First-principles data

monoclinic Al₄GeO₈ (001) (#12), t_film = 15.1 Å by MACE-MPA-0 (machine-learned potential) => surface energy 1.27 J/m2
tetragonal K₂Zn₆O₇ (110) (#136), t_film = 7.7 Å by MACE-MPA-0 (machine-learned potential) => surface energy 0.80 J/m2
orthorhombic MgSiN2 (Pna21), (010) surface, 16.2 Å film by DFT (PBE) => surface energy 1.91 J/m2
monoclinic InAlO₃ (100) (#12), t_film = 12.6 Å by DFT (PBEsol) => surface energy 0.49 J/m2